Computed values

When wurtz-stannite Cu2HgSiS4(110) deposited on hexagonal GaN(10-10) is calculated with r²SCAN+rVV10 with HSE06 band edges, the band offset VBM(Cu2HgSiS4) − VBM(GaN) is 1.29 eV and the band offset CBM(Cu2HgSiS4) − CBM(GaN) is -0.27 eV. We ran r²SCAN with HSE06 band edges on largely disordered Zr3Tl on amorphous HfO2 with 7 O/nm² between them (remark: a learned potential made the glass; doubtful) and found that its Schottky barrier to the valence band is 4.384 eV.